DFT results

Compound; Case; Method; Remark; Initial-state O 1s binding-energy shift (relative to its element's mean in the defect-free film) [eV]; Initial-state O 1s binding-energy shift (relative to the same atom without the defect) [eV]
a-InGaZnO4 at a low density of 5.53 g/cm³; "O atom (bonded to 1 In and 2 Zn; 3.08 Å from the defect) at an O vacancy holding one H (charge -1; as H on metal; the missing O was bonded to 1 In, 2 Ga and 1 Zn; nearest metals Ga at 1.8 Å, In at 2.5 Å, Ga at 2.5 Å, Zn at 2.7 Å and Zn at 2.9 Å)"; r2SCAN; "not checked against measurements; a learned potential made the glass; it may ionize in a larger cell; metals trap two of the electrons, and in HSE06 such forms are almost never as stable as charge +1; includes a lasting rearrangement of the glass; without the cell's charged background, about 0.2 eV higher per unit of positive charge; with the core hole its sign may differ"; -0.28; 0.11